First-principles data

* trigonal potassium manganese tin bromide K<sub>3</sub>Mn<sub>2</sub>SnBr<sub>9</sub> [P-3m1, no. 164]: r2SCAN+U+rVV10 net moment 0.00 μB per atom
* triclinic potassium bismuth manganese chloride KBiMn<sub>2</sub>Cl<sub>8</sub> [P-1, no. 2]: r2SCAN+U+rVV10 net moment 0.00 μB per atom
* Ag2Cu2NpS4 [C2/m]: DFT (r2SCAN) net moment 0.00 μB per atom
* monoclinic GaMnCaSrO<sub>5</sub> [C2, no. 5]: r2SCAN+U net moment 0.00 μB per atom